{"formula": "CH3CCH on Ru(10-11)", "xc": "r²SCAN+rVV10//rev-vdW-DF2", "remark": "the same calculation in rev-vdW-DF2 missed its lab check on binding energies", "harmonic free energy of adsorption at 10 Pa (200 °C) [eV]": -2.35, "harmonic free energy of adsorption at 10 Pa (300 °C) [eV]": -2.09, "harmonic free energy of adsorption at 10 Pa (400 °C) [eV]": -1.83}
{"formula": "SiH2I2 on Mo(111)", "xc": "r²SCAN+rVV10//rev-vdW-DF2", "remark": "the same calculation in rev-vdW-DF2 missed its lab check on binding energies; some starts fell apart, so it may be short-lived", "harmonic free energy of adsorption at 10 Pa (200 °C) [eV]": -0.17, "harmonic free energy of adsorption at 10 Pa (300 °C) [eV]": 0.08, "harmonic free energy of adsorption at 10 Pa (400 °C) [eV]": 0.33}
{"formula": "CH3NH2 surface species on C54-TiSi2(131) with Si and Ti in the outermost layer (axis lengths a < b < c)", "xc": "RPBE//rev-vdW-DF2", "remark": "the same calculation in rev-vdW-DF2 missed its lab check on binding energies", "harmonic free energy of adsorption at 10 Pa (200 °C) [eV]": 0.17, "harmonic free energy of adsorption at 10 Pa (300 °C) [eV]": 0.41, "harmonic free energy of adsorption at 10 Pa (400 °C) [eV]": 0.64}
{"formula": "CH3NCCH2* on Si-terminated NiSi2(111)", "xc": "RPBE//rev-vdW-DF2", "remark": "the same calculation in rev-vdW-DF2 missed its lab check on binding energies", "harmonic free energy of adsorption at 10 Pa (200 °C) [eV]": 0.37, "harmonic free energy of adsorption at 10 Pa (300 °C) [eV]": 0.66, "harmonic free energy of adsorption at 10 Pa (400 °C) [eV]": 0.96}